amorphous ternary oxide containing gallium and zinc in a mole ratio of 1 to 5, Zn atom (with a share of the trapped electrons; neighbours O at 1.94, 2.07 and 2.16 Å; nearest metal Zn at 2.45 Å; 4.13 Å from the defect) at interstitial H (charge -1; as a hydroxyl; nearest metals Zn at 2.5 Å, Zn at 2.6 Å, Zn at 2.7 Å, Zn at 2.8 Å and Zn at 2.9 Å); r2SCAN (remark: not checked against measurements; a learned potential made the glass; metals trap two of the electrons, and in HSE06 such forms are almost never as stable as charge +1; includes a lasting rearrangement of the glass; without the cell's charged background, about 0.2 eV higher per unit of positive charge; with the core hole its sign may differ); initial-state Zn 1s binding-energy shift (relative to its element's mean in the defect-free film): 0.76 eV; initial-state Zn 1s binding-energy shift (relative to the same atom without the defect): 0.85 eV